First-principles data

the reaction Hf(NH)F4* → HfF4* + NH* on Hf/N-terminated HfN(100) | rev-vdW-DF2 | Hf-N distance in the transition state (breaking bond): 3.02 Å | magnitude of the transition state's imaginary frequency (rigid slab): 100 cm-1 | net Bader charge on the adsorbate in the transition state: -1.69 e | zero-point correction to the forward barrier: -0.02 eV
B diffusion along the Σ19 (116)[1-10] symmetric tilt grain boundary in bcc W | DFT-r2SCAN (remark: this method missed its lab check) | migration barrier of the interstitial B (along [1-10]): 1.52 eV
amorphous In-Ga-Zn oxide (In:Ga:Zn = 1:4:1), O atom (bonded to 1 Ga and 2 Zn; 2.65 Å from the defect) at interstitial H (charge -1; as H on metal; nearest metals Zn at 1.7 Å, Zn at 1.7 Å, Ga at 2.6 Å, Ga at 3.1 Å and In at 3.3 Å) | DFT-r2SCAN (remark: such values missed their lab check; a learned potential made the glass; usually not the lowest form at this charge) | quadrupole coupling C_Q of ¹⁷O: -4.62 MHz | field-gradient asymmetry η: 0.88
(101) surface of α-cristobalite SiO2 with a single-silanol density of 4.9 nm⁻², C atom (in a molecule with no bond to the surface; bonded to N and 3 C) of intact adsorbed tBuNHNH2, surface concentration Γ = 0.61 nm⁻² | HSE06 ΔSCF on r2SCAN+rVV10 geometries (remark: its lab check passed, but had no case like this) | core-level C 1s binding energy (from the vacuum level of the adsorbate-free surface, calibrated to one measured line): 292.12 eV
amorphous HfO2 with a surface OH density of 6.7 nm⁻², band of the Hf-O stretch of O bonded to Hf and Mo (mixed with the Mo-O stretch of OH bonded to Hf and Mo; Hf-O stretch of OH bonded to Hf and Mo; the higher in wavenumber of 2 such; one mode per cell) at the reacting site after the step O-H* + MoO2Cl2 → O-MoO2Cl* + HCl, cell covering 1.2 square nanometres | r2SCAN+rVV10 (remark: not checked against measurements; one small patch, and a learned potential made the glass; the product may have lower forms) | infrared intensity (per cell, field normal to the surface): 1.8 km/mol
Ir(111)-(2×2) with 0.25 ML of O in fcc sites, intact adsorbed SiH3Cl, surface concentration Γ = 0.98 nm⁻² | r2SCAN on r2SCAN+rVV10 geometries (remark: at best metastable, as a reacted form is lower) | work function with the adsorbate: 4.95 eV
cubic indium phosphide (No. 216), Ir atom occupying an In lattice site, charge +2, atom: P with 1 Ir at 2.27 Å and 3 In at 2.66 Å, 2.3 Å from the defect | PBEsol ΔSCF on r2SCAN geometries (remark: such values missed their lab check, which had only other elements; one k-point can split like atoms by about 0.3 eV; less sure, as charge may have moved towards the hole) | core-level P 2p binding-energy shift (relative to the perfect crystal): 0.93 eV
amorphous-phase Ga2O3, Ga atom (bonded to 5 O; 2.91 Å from the defect) at an O vacancy holding one H (charge -1; as H on metal; the missing O was bonded to 3 Ga; nearest metals Ga at 2.0 Å, Ga at 2.0 Å, Ga at 2.6 Å, Ga at 2.7 Å and Ga at 3.0 Å) | HSE06 on r2SCAN geometries (remark: such values missed their lab check; a learned potential made the glass; metals trap two of the electrons) | quadrupole coupling C_Q of ⁷¹Ga: 13.1 MHz
alpha-Al2O3 (R-3c), interstitial Fe, net spin 2 μB at charge +2 and 3 μB at charge +1, in a metastable form at charge +2 | DFT-r2SCAN (remark: a lower electronic state was found; this method missed its lab check) | transition level above valence band (+2/+1): 3.30 eV | transition level below conduction band (+2/+1): 3.85 eV
HfSiO4 (I41/amd), V migration by the interstitial mechanism, path: the lowest for long-range travel along one line, charge +2 | DFT-r2SCAN (remark: not checked against measurements) | migration barrier: 1.05 eV | migration volume (positive if pressure raises the barrier): 2.3 Å³
gaseous Ni(allyl)(hfac), name: (allyl)(hexafluoroacetylacetonato)nickel | binary-encounter-Bethe (BEB) theory on Hartree-Fock orbitals with an ωB97M-V threshold (remark: not checked against measurements; its ionization threshold is unsure) | peak total electron-impact ionization cross section: 24.0 Å² | electron energy at the peak of the ionization cross section: 108 eV
bare RuAl(110), ordered monolayer of the sulfonic acid C10H5F17O3S (R-SO3H → RSO3* + ½ H2, R = 1H,1H,2H,2H-perfluorodecyl), 2.66 molecules per nm², 1 per cell | optB88-vdW on rev-vdW-DF2 geometries (remark: not checked against measurements; r2SCAN+rVV10's magnetism here may be an artefact; noisy by about 0.05 eV) | work function of the uncoated surface: 4.91 eV
interstitially incorporated Ti in amorphous AlN, energetically preferred site of each cell, arithmetic mean over cells | PBEsol on r2SCAN geometries (remark: not checked against measurements; a learned potential made the glass) | transition level above valence band (+4/+2): 0.60 eV
O-covered Ag(111) at a coverage of 1.2 O atoms/nm², starting from the clean surface, removal of one surface atom as AgO(g), simulation cell with a 0.86 nm² cross-section parallel to the surface | r2SCAN+rVV10 (remark: not checked against measurements; an upper bound) | removal energy (at the easiest site found, with any ligands taken from the surface): 5.10 eV
polar o-HfO2 with 6.25% of the cations replaced by La and 1.56% of the O sites left vacant as compensation, (111) film, in-plane biaxial strain +3%, a single quasi-random Hf30La2O63 configuration, best (lowest) unconstrained path found for reversing P in 32 f.u. | r2SCAN+rVV10 | volume per cation site (at the transition state): 34.95 Å³ | calculated band gap (at the transition state): 3.6 eV
amorphous Ga-Zn oxide (Ga:Zn = 5:1), Ga atom (neighbours O at 1.81, 1.87 and 1.93 Å; nearest metal Ga at 2.97 Å; 1.5 Å from the defect) with the most spin in its sphere at an O vacancy (charge +1; the missing O was bonded to 3 Ga; nearest metals Ga at 1.5 Å, Ga at 1.7 Å, Ga at 3.0 Å, Ga at 3.2 Å and Ga at 3.6 Å) | HSE06 on r2SCAN geometries (remark: not checked against measurements; a learned potential made the glass; this method's Ga and In couplings were 30 to 70% too small in two measured radicals; the isotropic part lacks core polarization; this form is never the stable one in HSE06) | isotropic ⁶⁹Ga hyperfine coupling: 1069 MHz | principal ⁶⁹Ga hyperfine value (smallest in size): 1010 MHz | principal ⁶⁹Ga hyperfine value (middle in size): 1017 MHz | principal ⁶⁹Ga hyperfine value (largest in size): 1181 MHz
cubic boron phosphide, W atom occupying a B lattice site, neutral charge state with 1 unpaired electron | HSE06 (partly with r2SCAN force constants) + T-matrix and Boltzmann transport (remark: the same calculation in r2SCAN missed its lab check; leaves out scattering by the defect's spin or reorientation; rough, as it's largely extrapolated to long waves; rough, as its electronic state depends on the k-points; the force constants are rough) | lattice thermal conductivity at 300 K (1e21 defects/cm³): 28.1 W/(m K)
interstitial H in amorphous In-Ga-Sn oxide (In:Ga:Sn = 4:1:1), 155-atom sample no. 4, Fermi level at the conduction band minimum, against ½H2 | HSE06 (relaxed in HSE06) (remark: a learned potential made the glass; the activation energy is too high, to judge by measurements on In-Ga-Zn oxides) | lowest formation energy plus long-range migration barrier (charge +1): -0.02 eV
reconstructed bare β-Si3N4(0001), one impact of a neutral 25 eV Ne atom, perpendicular impact, aimed 1.78 Å laterally from a N atom lying 0.8 Å beneath the top and 0.46 Å from a Si atom 1.9 Å beneath the top, 0 K slab | r2SCAN molecular dynamics (remark: one trajectory, not a mean) | kinetic energy of the atoms that stay (at the run's end, after 171 fs): 5.98 eV | gain in potential energy (at the run's end, after 171 fs): 5.37 eV | energy carried off by the damping that stands for the surrounding solid (at the run's end, after 171 fs): 8.08 eV
wurtzite aluminum nitride, Sc atom occupying an Al lattice site complexed with an O atom occupying a N lattice site, charge-state-specific ground-state geometry | DD-r2SCAN (remark: not checked against measurements) | relaxation volume (charge -1, Fermi level at the valence band top): 12.4 Å³ | relaxation volume (charge -1, Fermi level at the conduction band bottom): 5.4 Å³ | slope of the formation energy with tensile biaxial strain in the (001) plane (charge -1, Fermi level at the valence band top): -309 meV/% | slope of the formation energy with tensile strain under uniaxial stress along [100] (charge -1, Fermi level at the valence band top, minimum over orientations): -118 meV/% | slope of the formation energy with tensile strain under uniaxial stress along [100] (charge -1, Fermi level at the valence band top, maximum over orientations): -106 meV/%
α-Ga2O3 (R-3c) with W on 6.25% of the Ga sites (2.6×10²¹ cm⁻³), periodic array of neutral dopants, at the undoped r2SCAN lattice, no spin-orbit coupling | TASK on r2SCAN geometries (remark: not checked against measurements) | shift of the valence band edge on doping (aligned at the host's cores): -0.088 eV | spectral weight kept by the valence band edge: 94 % | share of the valence band edge on W: 0.3 % | spin splitting of the valence band edge (minority minus majority): 0.019 eV | shift of the conduction band edge on doping (aligned at the host's cores): 0.154 eV | spectral weight kept by the conduction band edge: 95 %
C (Fd-3m), La on C's site, neutral, 1 unpaired electron, 1e20 defects/cm³ | HSE06 (partly with r2SCAN force constants) + T-matrix and Boltzmann transport (remark: the same calculation in r2SCAN missed its lab check; leaves out scattering by the defect's spin or reorientation; rough, as its electronic state depends on the k-points; the force constants are rough) | lattice thermal conductivity at 300 K (with only the defect's mass change): 548 W/(m K) | lattice thermal conductivity at 300 K (with only the defect's force-constant change): 680 W/(m K)
In-Zn-O in the amorphous phase (In:Zn at. ratio 1:2), O atom (neighbours Zn at 1.89 Å (which has 4 O), Zn at 1.93 Å (3 O), Zn at 2.00 Å (4 O), Zn at 2.24 Å (4 O); 2.97 Å from the defect) at an O vacancy holding one H (charge +1; as H on metal; the missing O was bonded to 4 Zn; nearest metals Zn at 1.9 Å, Zn at 1.9 Å, Zn at 2.4 Å, Zn at 3.1 Å and Zn at 3.2 Å) | HSE06 ΔSCF on r2SCAN geometries (remark: not checked against measurements; a learned potential made the glass; without the cell's charged background, about 0.2 eV higher per unit of positive charge) | core-level O 1s binding-energy shift (relative to its element's mean in the defect-free film): 0.02 eV
gas-phase dissociative ionization e⁻ + La(iPr-fmd)3 → La(iPr-fmd)2 + iPr-fmd⁺ (rearranged) + 2 e⁻, iPr-fmd: N,N'-diisopropylformamidinato | r2SCAN-D4//ωB97X-D3(BJ) (remark: not checked against measurements) | thermochemical threshold energy at 0 K: 10.47 eV